DFT results

Calculations on Li2GeF6 (space group #162) with PBEsol yield a static dielectric constant of 8.